DFT results

| compound | symmetry | system | functional | remark | result |
|---|---|---|---|---|---|
| V2GaC | P63/mmc | substitutional Al on the Ga site, 1-in-8 replacement | DFT (LDA) | - | D(E) averaged from about 0.4 eV below to about 0.4 eV above EF 0.580 states/eV per atom |
| PNF2 | Cmc21 | - | DD-RSH-CAM | - | calculated maximum gap around the Fermi energy 10.77 eV; calculated electronic gap between occupied and empty levels 10.77 eV |
| Fe3Pt4Ni2 | C2/m | (100) surface, 7.8 Å thick film | HSE12s | - | calculated VBM–CBM gap 0.00 eV |
| LuCuSrSe3 | Cmcm | - | WC | - | mean atomic volume 23.0 Å³ per atom |
| VIr8 | I4/mmm | neutral vanadium-on-Ir antisite (next to 11 Ir and 1 V), 27-atom simulation cell | DFT-PBEsol | - | D(E) averaged from about 0.4 eV below to about 0.4 eV above EF 0.912 states/eV per atom |
| BaGdO2 | R-3m | (11-20) surface, 3.5 Å thick film | DFT-PBEsol | - | magnetization M 1.87 μB/atom |
| InGaAl2Sb4 | I-4 | - | DFT (r2SCAN) | - | unit-cell edge length a 6.254 Å; cell length c 12.52 Å |
| ordered GeS0.5Se0.5 | P21/c | two-dimensional crystal, 1-layer-thick film | rev-vdW-DF2 | - | formation enthalpy -0.20 eV/atom |
| Sr2Zn2In5Ga | Amm2 | - | DFT (r2SCAN) | - | ρ_calc 6.325 g/cc; mean NN distance 2.818 Å; unit-cell edge length a 6.498 Å; unit-cell parameter b 6.482 Å; cell length c 11.84 Å; average distance from In to the nearest atom 2.738 Å |
| Sc2InAl2N5 | Imm2 | - | DFT (r2SCAN) | - | unit-cell edge length a 3.062 Å; unit-cell parameter b 4.432 Å; cell length c 15.39 Å |
| TaNbMoP3 | Cm | neutral P vacancy (next to 2 Mo, 1 Nb and 3 Ta), 36-atom cell, from the pure elements | DFT (r2SCAN) | - | formation energy 4.17 eV |
| LiAuP2 | Cc | neutral Au vacancy, 32-atom cell, from the pure elements | DFT-PBEsol | - | formation energy 1.50 eV |
| Al2SSe2 | I41md | neutral missing Al atom, 30-atom simulation cell | hybrid DFT (HSE06) | - | calculated maximum gap around the Fermi energy 2.331 eV; calculated electronic gap between occupied and empty levels 0.000 eV |
| Fe6Co5Ni | P-3m1 | (10-10) surface, 3.4 Å thick film | PBEsol+SOC | doubtful | D(E) averaged from about 0.2 eV below to about 0.2 eV above EF 0.955 states/eV per atom |
| FrNa2SbS4 | I-42m | - | r2SCAN+D3(BJ) | - | calculated maximum gap around the Fermi energy 2.749 eV; calculated electronic gap between occupied and empty levels 2.749 eV |
| Cr3Rh4 | I4/mmm | - | DFT (r2SCAN) | - | formation enthalpy 0.10 eV/atom |
| La2CuO4 | Cmce | Sr substituting for La, 1 in 8 | DFT-PBEsol | - | D(E) averaged from about 0.4 eV below to about 0.4 eV above EF 0.187 states/eV per atom |
| Ca2SnS2O2 | Pbam | - | MACE-MPA-0 (machine-learned potential) | doubtful: the cell and its end members may not have kept one structure | excess enthalpy over a mechanical mixture of Pbam Ca2SnO4 and Pbam Ca2SnS4 196.2 meV per atom |
| YAsS | Pnma | substitutional P on the S site, 1-in-16 replacement | DFT (r2SCAN) | doubtful | net spin magnetic moment per cell 1 μ_B |
| NbMo3S8 | - | neutral Mo vacancy (site 2 of 3) in a sheet, 36-atom cell, from the pure elements | PET-OMat-S (machine-learned potential) | - | formation energy 6.77 eV |
| Pt2AgS4 | I41/amd | - | DFT (r2SCAN) | - | unit-cell edge length a 7.269 Å; cell length c 10.25 Å |
| Rh3Ni | I4/mmm | - | DFT-PBEsol | - | calculated VBM–CBM gap 0.00 eV |
| Li2MnBr5 | Cm | substitutional Co on the Mn site, 1-in-4 replacement | r2SCAN+rVV10 | - | energy of substitution 2.24 eV |
| Hf6Ti6TeS11Se12 | P31m | - | rVV10 | - | D(E) averaged from about 0.4 eV below to about 0.4 eV above EF 0.313 states/eV per atom |
| γ-SrRh2As2 | - | substitutional Sn on the As site, 1-in-10 replacement | r2SCAN+rVV10 | - | D(E) averaged from about 0.4 eV below to about 0.4 eV above EF 0.609 states/eV per atom |
| HPbOI | - | substitutional P on the O site in a sheet, P doping level: 16.7% | DFT-PBEsol | doubtful | net spin magnetic moment per cell 0.500 μ_B; largest local spin magnetic moment μ_spin 0.063 μ_B |
| Ca3Mg7Zn4 | C2/m | Cd substituting for Mg (3-fold site), 1 in 21 | hybrid DFT (HSE06) | - | D(E) averaged from about 0.4 eV below to about 0.4 eV above EF 0.461 states/eV per atom |
| Ti6ZnTe2 | P-62m | - | PET-MAD-S 1.6 (machine-learned potential) | - | mean atomic volume 17.9 Å³ per atom |
| K2PdNiH6 | P-3m1 | substitutional Al on the Ni site, 1-in-6 replacement | DFT (r2SCAN) | - | unit-cell edge length a 5.636 Å; cell length c 4.952 Å; average distance from the dopant site to its 6 nearest neighbors 1.836 Å; lattice volume change on a per-atom basis 0.454 % |
| LaPt5Sb | P-1 | - | DFT (r2SCAN) | - | unit-cell edge length a 5.405 Å; unit-cell parameter b 5.405 Å; cell length c 10.88 Å |
| Y4CS3 | I4/mmm | - | hybrid DFT (HSE06) | doubtful: it includes the strain energy of another functional's geometry | formation enthalpy -1.84 eV/atom |
| Pd2NiTe2 | Ibam | - | BEEF-vdW | - | D(E) averaged from about 0.2 eV below to about 0.2 eV above EF 0.589 states/eV per atom |